| Compound | Case | Method | Remark | EB(C 1s) (adsorbate-free surface E_vac = 0, calibrated to one experimental line) [eV] |
|---|---|---|---|---|
| α-cristobalite SiO2(101) with 2.4 OSiMe3 and 2.4 OH per nm² | surface C atom (bonded to 3 H, and to C of the adsorbate; 1.4 Å below the adsorbate-free surface's top heavy atom) beside reacted hexafluoroacetylacetone (enol) (turned into C6H5F6O2 (with CH3 from the slab, on Si)), coverage 0.61 per nm² | r²SCAN ΔSCF on r²SCAN+rVV10 geometries | its lab check passed, but had no case like this; one of several forms of this termination; other products may be lower | 289.70 |